| Crystal | Symmetry | Case | Theory | Remark | Result | experiment |
|---|---|---|---|---|---|---|
| Sc2FeCuCo4C2 | I4/mmm | - | PBEsol+SOC | - | near-Fermi-level density of states (DOS, window half-width ≈ 0.4 eV) 0.628 states/eV per atom | - |
| Al3Ga5P8 | P3m1 | - | GFN1-xTB (tight binding) | - | softest optical mode frequency at q = 0 (negative if unstable) 35.59 1/cm | - |
| CoNi2Pt5 | I4/mmm | - | PBEsol | - | bulk modulus 262 GPa | - |
| BiGaS6Sb2 | R3m | - | LDA | - | average volume per atom 21.8 Å³/atom | - |
| Ga2N5Y3 | R3m | - | r2SCAN+D3(BJ)-ATM | - | electron effective mass m* 0.18 m_0 | - |
| 8H-silicon carbide | P6_3mc | under biaxial strain of +0.5% in the (0001) plane | HSE12s | - | calculated electronic band gap 2.66 eV | unstrained SiC (8H, P63mc): band gap 2.86 eV (indirect, exciton gap) |
| BaGeIr | P4/nmm | under biaxial strain of +1.5% in the (001) plane | SevenNet-0 (machine-learned potential) | - | softest optical mode frequency at q = 0 (negative if unstable) 14.69 1/cm | - |
| AsCu2Mg2P | Imma | - | MACE-MPA-0 (machine-learned potential) | - | speed of sound (shear waves, polycrystal) 2.699 km/s; Debye temperature from elastic constants 357.4 K | - |
| ScMoSnN | P-3m1 | - | PBEsol | - | bulk modulus 150 GPa | - |
| AuNbTiZr | P4mm | - | PBEsol | without LO-TO splitting | highest optical phonon frequency at Γ 249 1/cm | - |
| Hg3Se4Sn2Te | R3m | - | HSE03 | - | average volume per atom 25.8 Å³/atom | - |
| manganese hexafluorotitanate (MnTiF6) | Fm-3m | - | HSE06 | without LO-TO splitting | highest optical phonon frequency at Γ 663 1/cm | - |
| CoNiW2P4 | P-3m1 | - | PBEsol | without LO-TO splitting | highest optical phonon frequency at Γ 401 1/cm | - |
| Cd4S3SeTe2Zn2 | C2 | - | AM05 | - | calculated electronic band gap 0.56 eV | - |
| As2HfRh2Zr | P-4m2 | - | PET-OMat-S (machine-learned potential) | - | formation energy per atom -0.98 eV/atom | - |
| SSe3Sr4 | Pm-3m | - | r²SCAN | - | direction-averaged hole mass mh (harmonic mean) 0.481 m_0; max. Γ phonon freq. (computed cell) 169.5 1/cm; alloy formation enthalpy from the Fm-3m parent compounds SrS and SrSe 10.18 meV per atom | - |
| CaO8Sb2Sn | Cmmm | - | HSE06 | - | formation energy per atom -1.74 eV/atom | - |
| Ag3BaGa | I4mm | - | PBEsol | without LO-TO splitting | highest optical phonon frequency at Γ 177 1/cm | - |
| AsBiO6Sr | P312 | - | r2SCAN+D3(BJ) | - | calculated smallest valence-to-conduction band gap at the same k-point 2.383 eV | - |
| CsI6Sb | R-3m | - | PET-OMat-S (machine-learned potential) | - | softest optical mode frequency at q = 0 (negative if unstable) 19.95 1/cm | - |
| Zr3Ti6CN2 | C2/m | - | LDA | doubtful: it includes the strain energy of another functional's geometry | alloy formation enthalpy from the Cmmm parent compounds ZrTi2N and ZrTi2C -4.048 meV per atom | - |
| LiSSeTl | I2_12_12_1 | - | r²SCAN | - | lattice parameter a 5.799 Å; b lattice parameter 5.954 Å; cell length c 11.80 Å; ρ_calc 5.257 g/cm^3; mean nearest-neighbour (NN) spacing 2.498 Å | - |
| Ge3Si6Sn | I-4m2 | -2% [110] uniaxial strain | r²SCAN | without LO-TO splitting | highest optical phonon frequency at Γ 477 1/cm | - |
| BiNb2O8Sb | Cm | - | HISS | - | Debye temperature from elastic constants 328.1 K | - |
| AuInNiSn | P3m1 | under biaxial strain of +1.5% in the (11-20) plane | PBEsol | - | total EPC strength λ 0.391; electron mean free path (EMFP) at 300 K 10.87 nm | - |
| Co2PdPt5 | I4/mmm | +1.2% [001] uniaxial strain | r2SCAN+rVV10 | - | near-Fermi-level density of states (DOS, window half-width ≈ 0.2 eV) 0.774 states/eV per atom; spin polarization near the Fermi level -20.26 %; maximum local spin moment 2.270 μ_B; tension-positive uniaxial stress 2.441 GPa | - |
| Al3Ba2Si | P-6m2 | - | r²SCAN | - | (ρλ)_c 156.0 10⁻¹⁶ Ω m² | - |
| scandium oxyorthosilicate (Sc2SiO5) | Cmc2_1 | - | optB86b-vdW | - | calculated electronic band gap 4.13 eV | - |
| Cu3Al | Immm | on the lattice of Au3Al | LDA | - | near-Fermi-level density of states (DOS, window half-width ≈ 0.2 eV) 0.343 states/eV per atom; Fermi velocity averaged over the Fermi surface 8.657 10⁵ m/s | - |
| AgI4Li2Na | I-42m | -1.5% [110] uniaxial strain | r²SCAN | - | average strain perpendicular to the loading direction 0.568 % | - |
| HfLa2O7Zr | Cm | external pressure of 15 GPa | PBEsol | without LO-TO splitting | highest optical phonon frequency at Γ 695 1/cm | - |
| C3Hf2Ti | I4/mmm | - | PET-OMAD-S (machine-learned potential) | - | softest optical mode frequency at q = 0 (negative if unstable) 125.4 1/cm | - |